First-principles data

Formula; Space group; Case; Theory; Result
AlGa₃N₂P₂; Cmm2; under biaxial strain of +3.6% in the (001) plane, other dimensions fixed; DFT (PBEsol); "mean distance to the nearest neighbour 2.121 Å; shortest distance from N to its first shell of neighbours 1.997 Å; longest distance from N to its first shell of neighbours 2.114 Å"
CuInSn2O6; Pmm2; +2.4% uniaxial strain along [001]; AM05; "density of states within about 0.2 eV of the Fermi level 0.239 states/eV per atom; spin polarisation near the Fermi level -69.68 %; largest spin moment on one atom 0.187 μB"
TaVO₄; Cmmm; -; PW91; "density of states within about 0.2 eV of the Fermi level 0.527 states/eV per atom; spin polarisation near the Fermi level 94.17 %; largest spin moment on one atom 1.692 μB"
Al₂InP₃; P3m1; uniaxial strain ∥ [11̄00]: -1%; MACE-MPA-0 (machine-learned potential); volume 22 Å³/atom